Calculated properties

According to r²SCAN+rVV10, the band of the Si-O stretch of OH bonded to Si (mixed with the bend of OH bonded to Si; motion of the slab's own bonds; the lower in wavenumber of 2 such; one mode per cell) at the reacting site after the step Hf-O-H* + SiMe3(NMe2) → Hf-O-SiMe3* + HNMe2 (earlier: HfCl4 binds at O-H and loses Cl as HCl, then H2O replaces the grafted group's Cl with OH, releasing HCl (three times)) on α-cristobalite SiO₂(101) with a single-silanol density of 4.9 nm⁻² (1.6 nm² cell) (remark: such values missed their lab check in r2SCAN+rVV10; the product may have lower forms) has a harmonic vibrational frequency of 898 cm⁻¹.

According to r²SCAN molecular dynamics, the recoil ejection of Mo from the surface of F-modified Mo(100) (10.1 F nm⁻² added to the bare surface) (kick along the outward normal to the Mo atom, which has 9 Mo-Mo and 2 Mo-F bonds to the surface and lies 1.43 Å below the highest atom, 0.79 nm² cell at 0 K, one trajectory after a recoil of 9.609 eV) has an E_kin,⊥ of the Mo atom at 13.73 fs of 7.35 eV, an E_kin,⊥ of the Mo atom at 26.35 fs of 5.18 eV, an E_kin,⊥ of the Mo atom at 43.23 fs of 4.47 eV, an E_kin,⊥ of the Mo atom at 61.49 fs of 4.15 eV, an E_kin,⊥ of the Mo atom at 77.41 fs of 3.64 eV and an E_kin,⊥ of the Mo atom at 97.03 fs of 2.85 eV.

According to r²SCAN on r²SCAN+rVV10 geometries, reacted HF (split into F (on Hf) and H (on O)) on hydroxylated (001) face of monoclinic-phase HfO₂ bearing 7.6 bridging OH groups per square nanometer (coverage 0.95 per nm²) (remark: other products may be lower) has a ΔE_vac (adsorbate-covered minus adsorbate-free surface) of 0.01 eV.

According to r²SCAN+rVV10, an NbOI2-type monolayer of TaOI2 (relaxed from a polar start) (remark: not checked against measurements; it has no polar well) has a thickness between the outermost atomic planes of 4.63 angstrom.

At the RPBE//rev-vdW-DF2 level, the step OH* → H* + O* on the Si-terminated Mo₃Si(110) surface with an O precoverage of 17.7 nm⁻² (1.35 nm² cell) (remark: the surface itself rearranges; the layer rearranges into a lower form than its reference; the layer has a lower arrangement that the search missed; the barrier may be too high, as the path starts above the reactants' lowest state; counts from the reactant's rearranged layer; the top may be too high, as its layer is in a higher form than the reactant's; may include a further rebuilding of the surface) shows a forward activation barrier from the adsorbed reactant of 3.02 eV.

At the DD-RSH-CAM level, Au on Pb's site in PbZrO3 (Pbam) (on the 4h site with 8 O neighbours at a mean 2.73 Å) (remark: this charge state isn't settled) shows a r_min(Au–O), charge state q = +3 of 1.99 angstrom, a Δr(Au) from the lattice site, q = +3 of 1.32 angstrom, a r_min(Au–O), charge state q = +1 of 1.97 angstrom, a Δr(Au) from the lattice site, q = +1 of 1.34 angstrom, a r_min(Au–O), charge state q = -1 of 2.22 angstrom and a Δr(Au) from the lattice site, q = -1 of 0.49 angstrom.

At the r2SCAN level, an O atom (bonded to 3 In and 1 Zn; 3.19 Å from the defect) at an O vacancy holding one H (charge -1; as H on metal; the missing O was bonded to 3 In; nearest metals In at 1.7 Å, In at 1.9 Å, In at 2.2 Å, In at 3.3 Å and In at 3.7 Å) in In-Zn-O in the amorphous phase (In:Zn at. ratio 2:1) (remark: such values missed their lab check; a learned potential made the glass; it may ionize in a larger cell; metals trap two of the electrons, and in HSE06 such forms are almost never as stable as charge +1; the sign means little, as η is near 1) shows a NQCC C_Q for ¹⁷O of -2.37 MHz and an EFG tensor asymmetry of 0.95.

According to HSE06, Be on Sn's site in Zn2SnO4 (P4122) (remark: the host's gap may be too narrow) has a trap level Et − Ev (+2/+1) of 0.90 eV and a trap depth Ec − Et (+2/+1) of 2.41 eV.

At the r2SCAN level, an O atom (bonded to 3 In and 1 Ga; 3.09 Å from the defect) at an O vacancy with two H 3.5 and 4.1 Å away (charge 0; as two H on metals; the missing O was bonded to 1 In and 2 Ga; the metals nearest to the vacant site are Ga at 2.0 Å, In at 2.0 Å, Ga at 2.3 Å, In at 3.0 Å and In at 3.5 Å) in In-Ga-O in the amorphous phase (In:Ga at. ratio 1:2) (remark: such values missed their lab check; a learned potential made the glass) shows a NQCC C_Q for ¹⁷O of 3.24 MHz and an EFG tensor asymmetry of 0.33.

According to optB88-vdW//rev-vdW-DF2, the reaction RuCp2* → Ru(Cp)* + (Cp)* on Ru(0001) precovered with 3.8 CO per nm² (1.59 nm² cell) (remark: the same calculation in rev-vdW-DF2 missed its lab check on clean surfaces' barriers; the saddle is mainly another motion than the bond's breaking; the clean surface's value is doubtful) has a change in transition-state energy from the clean surface, with both energies relative to the gas of -0.24 eV.

According to HSE06, a zinc–beryllium defect pair (Zn_Al–Be_Al) in wurtzite AlN (P6₃mc, no. 186) (charge +1, spin 3/2, about Cs symmetry, nucleus: N with 3 Al at 1.89 Å, with the most spin) (remark: a lower, rearranged state exists; a state with opposed spins is lower; the ground state is unsure) has an atomic p spin population ρp (PAW sphere) of 0.494 electrons.

At the ωB97M-V//r²SCAN+rVV10 level, the reaction H(g) + SiH2Cl* → SiH2* + HCl(g) (abstraction by a radical) at a surface Si atom on otherwise hydrogen-covered 4H-SiC(0001) (a neighbouring Si bears H, 0.98 nm² cell) (remark: r2SCAN+rVV10 missed its lab check on barriers) shows an energy barrier measured from the adsorbed state of 0.63 eV, an ETS − E(separated reactants) of 0.66 eV, an activation energy of the reverse reaction starting from the adsorbed products of 0.86 eV and an overall barrier height, largest energy difference between any state and a later, higher one, counting desorption of 0.66 eV.

At the r2SCAN level, an O atom (bonded to 1 In and 2 Ga; to 2 Ga without the defect; 3.52 Å from the defect) at an O vacancy (charge 0; the missing O was bonded to 1 In and 2 Ga; nearest metals Ga at 1.4 Å, In at 2.0 Å, Ga at 2.7 Å, Ga at 2.9 Å and Ga at 3.3 Å) in amorphous In-Ga oxide (In:Ga = 1:5) (remark: such values missed their lab check; a learned potential made the glass) shows a NQCC C_Q for ¹⁷O of 5.37 MHz and an EFG tensor asymmetry of 0.08.

At the binary-encounter-Bethe (BEB) theory on G0W0 levels//ωB97X-D3(BJ) level, gaseous CuH (name: copper monohydride) (remark: not checked against measurements) shows a total ionization cross section at an incident electron energy of 70 eV of 4.26 Å², a total ionization cross section at an incident electron energy of 100 eV of 4.49 Å², a total ionization cross section at an incident electron energy of 200 eV of 4.30 Å², a total ionization cross section at an incident electron energy of 500 eV of 3.12 Å² and a total ionization cross section at an incident electron energy of 1000 eV of 2.10 Å².

According to r2SCAN, an O atom (bonded to 3 Ga; 3.77 Å from the defect) at interstitial H (charge -1; as a hydroxyl; nearest metals Ga at 2.4 Å, Ga at 2.4 Å, Ga at 2.5 Å, Ga at 3.0 Å and Ga at 3.2 Å) in am-Ga₂O₃ (remark: such values missed their lab check; a learned potential made the glass; metals trap two of the electrons) has a NQCC C_Q for ¹⁷O of 4.31 MHz and an EFG tensor asymmetry of 0.57.

At the r²SCAN+rVV10 level, the reaction Si-N + HBr → Si-Br + H-N of one molecule with one Si-N bond in silicon-rich amorphous SiN:H containing 13 at.% hydrogen (modeled as Si₅₂N₅₆H₁₆) (at one 1.74 Å bond picked for a low transition state and for a low product, with the attacked Si bonded to 2 N and 2 Si, and the leaving N to 1 H and 2 Si at angles of 113° and 138° to the bond) (remark: this method missed its lab check on reaction energies; the glass is a bond-switching model; the attacked bond doesn't fully break) shows a ΔEr with respect to the isolated gas molecule and the empty glass host (exothermic if < 0) of -0.65 eV.

According to r2SCAN, an O atom (bonded to 2 Ga and 1 Zn; to 2 Ga and 2 Zn without the defect; 2.97 Å from the defect) at an O vacancy (charge 0; the missing O was bonded to 3 Ga and 1 Zn; nearest metals Ga at 1.6 Å, Ga at 1.7 Å, Ga at 2.1 Å, Zn at 2.4 Å and Ga at 3.1 Å) in Ga-Zn-O in the amorphous phase (Ga:Zn at. ratio 1:2) (remark: not checked against measurements; a learned potential made the glass; with the core hole its sign may differ) has an initial-state ΔBE(O 1s) vs. the O mean in the defect-free film of -0.37 eV and an initial-state chemical shift of the O 1s XPS binding energy from the same atom's defect-free value of -0.23 eV.

At the LC-ωPBE-D3(BJ)/SMD//B3LYP-D4 level, In–O bond cleavage in InCl₂(H₂O)-OIn(OH)₂(H₂O) (a cluster model of In₂O₃) by HCl in aqueous solution (3 further explicit waters, etchant at 1 mol/L, its parts already together, a path on which the metal first binds the new group) (remark: this method missed its lab check; includes the metal's uptake of water; the metal may hold too few waters; forms with a further bridge, which can be much lower, were left out) shows a G_rel of the reactant complex (RC) at 25 °C, with the infinitely separated reactants set to zero of -69.0 kJ/mol, a relative Gibbs energy of TS1 (In-Cl formation, 25 °C, separated reactants taken as zero) of -58.9 kJ/mol, a Gibbs free energy of the intermediate (bond intact, new non-water ligand on the metal) relative to the separated reactants at 25 °C of -93.2 kJ/mol, a Gibbs energy of the In–O cleavage transition state (TS2) at 25 °C measured from the reactants at infinite separation of -54.2 kJ/mol and a Gibbs free energy of the product complex relative to the separated reactants at 25 °C of -62.6 kJ/mol.

At the HSE06 level, aluminum at an interstitial site (Alᵢ) in diamond cubic Si (Fd3̄m, no. 227) (charge +2, 1 unpaired electron) shows an onsite force constant Φii of the aluminum atom along any direction of 7.5 eV/Å².

According to r²SCAN+rVV10, a Pca2_1 Hf₀.₅Zr₀.₅O₂(111) ferroelectric capacitor with Pt(111) electrodes under short-circuit boundary conditions (6 cation planes thick, ordered alloy, fcc Pt strained to fit the film, abrupt single-domain model, polarization counted from cubic fluorite, with 1/2 O added and 1/2 H added for each outermost cation at its top interface, polarized toward the top interface) (remark: not checked against measurements; an electrode reconstructed; an electrode reconstructed in the reference capacitor; includes any change in the interface's reconstruction) has a ΔEOH relative to the stoichiometric interface, O₂ and H₂ references at 0 K, uncorrected of -2.32 eV per OH added.

According to r2SCAN, an O atom (bonded to 4 Zn; 2.55 Å from the defect) at an O vacancy (charge +2; the missing O was bonded to 1 In and 3 Zn; nearest metals Zn at 2.4 Å, Zn at 2.5 Å, Zn at 2.7 Å, Zn at 3.1 Å and In at 3.1 Å) in In-Zn-O in the amorphous phase (In:Zn at. ratio 1:5) (remark: such values missed their lab check; a learned potential made the glass; includes a lasting rearrangement of the glass) has a NQCC C_Q for ¹⁷O of -2.23 MHz and an EFG tensor asymmetry of 0.58.

At the PBE0-D3(BJ)/SMD//B3LYP-D4 with no outer waters level, the aqueous conversion of [Mn(C6H6O7)(H2O)3] (octahedral, sextet, ligand bound by 1 alcohol OH and 2 carboxyl O, protonated at carboxyl O and coordinated alcohol O) to [Mn(C6H6O7)(H2O)4] (octahedral, sextet, ligand bound by 1 alcohol OH and 1 carboxyl O, protonated at carboxyl O and coordinated alcohol O) (balanced by liquid water; ligand, in any protonation state: citrate) (remark: not checked against measurements) shows a standard Gibbs free energy change at 25 °C of 12.7 kJ/mol.

According to PBE0-D3(BJ)/SMD//B3LYP-D4 with no outer waters and a literature proton hydration energy, the aqueous equilibrium [Mn(C6H5O2)(H2O)4]⁺ ⇌ [Mn(C6H4O2)(H2O)4] + H⁺ (ligand, in any protonation state: catecholate) (remark: the same calculation in ωB97M-V/SMD missed its lab check; the method's mean absolute error on like measurements is 4.1 log units) has an acidity constant pK_a at 25 °C of 9.7.

According to HSE06 at r²SCAN's lattice, Ga on Zr's site next to N on O's site in monoclinic ZrO2 (P21/c) (charge +4, at a 3-fold site of O, C1 symmetry) (remark: the structure may be metastable in r2SCAN) has an average distance between the defect N atom and 2 neighboring O atoms of 1.229 angstrom.

According to HISS, N on O's site near the interface of SiO2 on Si(001) (0.3 Å into the Si from interface 2, at a site bonded to 2 Si, Fermi level at the VBM of Si, against N2 molecules and O2 molecules) (remark: one site in one model; not checked against measurements) has a defect formation energy in charge state 0 of 4.54 eV and a defect formation energy in charge state -1 of 5.00 eV.

At the LAK level, Mg substituting for Hf in amorphous HfO₂ sandwiched between Ru(0001) electrodes (2.9 Å from the electrode's outer plane at interface 1, at a site bonded to 5 O + 3 Ru, 10.5×10¹³ per cm²) (remark: one site in one model; includes a wider rearrangement of the stack; far spins add noise; not checked against measurements) shows a formation energy at the electrode's Fermi level against hcp Mg and hcp Hf of 1.97 eV.

At the r²SCAN+rVV10 level, a single Pt adatom at a B step (with a triangular microfacet) of Co(0001) (remark: the adatom is metastable, as it's lower once it enters or rearranges the surface) shows a step attachment energy at the ascending step edge, relative to the terrace (negative if bound to the step) of -1.010 eV.

According to HSE06, N migration by the interstitial mechanism in CaF2 (Fm-3m) (path: the lowest for long-range travel, charge -1) (remark: a rival form or path lies close; the supercell may bias an open shell's anisotropy; not checked against measurements) has a lowest principal component of the activation elastic dipole tensor, transition state minus the orientation average of the ground state (positive if the crystal expands) of 1.2 eV, a middle eigenvalue of ΔP = P_saddle − ⟨P_ground state⟩, with ⟨ ⟩ the average over orientations (positive for lattice expansion) of 4.2 eV and a highest principal value of the activation elastic dipole tensor (saddle point minus orientation-averaged ground state, positive for expansion) of 4.6 eV.

At the PBEsol level, Bi4/Rh(111) (unreacted with the surface) (remark: the same calculation in r2SCAN+rVV10 missed its lab check; a larger cell may hold a lower, longer shape) shows a heaped or upright minus flat-lying energy difference of 3.38 eV.

According to RPBE-D3//r²SCAN+rVV10, pyridine adsorbed on fluorinated bixbyite In2O3(111), with 10.1 F per nm² (coverage 0.56 per nm², intact) (remark: not checked against measurements; one of several forms of this termination) has an adsorbate binding energy Eb (more negative = stronger binding) of -1.37 eV.

At the optB88-vdW//rev-vdW-DF2 level, the reaction Zr(cyclo[CCHCHCHCH])(Cp)* → Zr(Cp)* + cyclo[CCHCHCHCH]* on Al-terminated D023-ZrAl3(110) (remark: the same calculation in rev-vdW-DF2 missed its lab check; an adsorbate's ring lies on the surface, and has nearly left its metal) shows a forward activation barrier from the adsorbed reactant of 0.92 eV.

According to optB88-vdW//rev-vdW-DF2, the reaction AlH(CH3)2* → AlH(CH3)* + CH3* on Al-terminated γ-TiAl(110) precovered with 3.7 CH3CH(CH3)O per nm² (1.37 nm² cell) (remark: the same calculation in rev-vdW-DF2 missed its lab check on clean surfaces' barriers; the layer rearranges into a higher form than its reference, and a lower one may exist; the search may have missed a lower arrangement of the layer; the barrier may be far too high, as the top wasn't joined to the reactant; no saddle, as the path falls straight to the products; further bonds break past the saddle) has a height of the proposed path's energy maximum above the individually adsorbed products of 1.47 eV.